Simulation summary

With r2SCAN+rVV10, we obtain for Cl4 Hg1 Pb1 Tl2 (space group No. 12) an effective mass of electrons along the crystallographic b axis of 0.34 m_e, an electron effective mass m* along a direction tilted 18° from the reciprocal axis a* of 0.36 m_e and an electron effective mass along a direction 18° from [001] of 0.53 m_e.

With r2SCAN, we obtain for Ce2O2(CN2) (space group P63/mmc) an electron eff. mass (ab plane) of 4.5 m_e.

With r2SCAN, we obtain for Ba3 Mn3 N5 (space group No. 2) an electron effective mass along a direction 17° from [10−1] of 1.7 m_e, an electron effective mass along a direction 21° from [101] of 3.5 m_e and an electron effective mass at 17° from the normal to the ac plane of 5.9 m_e.

Calculations on S4 Sb2 Sr3 Te2 (space group No. 166) with r2SCAN+rVV10 yield an electron eff. mass (ab plane) of 0.18 m_e and an electron effective mass along the c axis of 4.5 m_e.

With r2SCAN, we obtain for Cl1 Cu1 Dy1 O6 Te2 (space group No. 14) an effective mass of electrons at an angle of 2° to the crystallographic a axis of 33 m_e.

With r2SCAN, we obtain for Be1 H5 K3 (space group No. 140) an electron eff. mass (ab plane) of 1.5 m_e and an electron effective mass along the c axis of 0.56 m_e.

With r2SCAN, we obtain for CsAgBiF6 (space group P1) an electron effective mass along [011] of 17 m_e.

With r2SCAN+rVV10, we obtain for Ce1 Cs2 Pu1 Se4 (space group No. 10) an effective mass of electrons at an angle of 2° to the crystallographic a axis of 19 m_e and an effective mass of electrons along the crystallographic b axis of 48 m_e.

Calculations on Np2ONS (space group P3m1) with r2SCAN yield an electron eff. mass (ab plane) of 9.2 m_e and an electron effective mass along the c axis of 42 m_e.

Calculations on Li4 Mg1 O6 Se1 (space group No. 5) with r2SCAN yield an electron effective mass along a direction 3° from [101] of 0.60 m_e, an effective mass of electrons along the crystallographic b axis of 0.76 m_e and an electron effective mass along a direction 3° from [10−1] of 1.2 m_e.

With r2SCAN, we obtain for Be2 F8 Na2 Sr1 (space group No. 166) an electron eff. mass (ab plane) of 0.54 m_e and an electron effective mass along the c axis of 0.65 m_e.

Calculations on CoAuS2 (space group R-3m) with r2SCAN yield an electron eff. mass (ab plane) of 0.67 m_e and an electron effective mass along the c axis of 0.38 m_e.

Calculations on C1 F2 Ho2 (space group No. 164) with r2SCAN yield an electron eff. mass (ab plane) of 0.46 m_e and an electron effective mass along the c axis of 0.85 m_e.

Calculations on Ce1 O6 Th2 (space group No. 164) with r2SCAN yield an electron eff. mass (ab plane) of 7.1 m_e.

With r2SCAN+rVV10, we obtain for Bi2 Cl1 S4 Sb1 (space group No. 12) an effective mass of electrons along the crystallographic b axis of 0.13 m_e, an effective mass of electrons at an angle of 4° to the crystallographic a axis of 0.15 m_e and an electron effective mass in a direction tilted 4 degrees from the perpendicular to the ab plane of 0.29 m_e.

With r2SCAN, we obtain for Ac1 La1 O4 (space group No. 8) an electron effective mass along a direction 2° from [10−1] of 0.74 m_e, an effective mass of electrons along the crystallographic b axis of 0.80 m_e and an electron effective mass along a direction 3° from [101] of 7.1 m_e.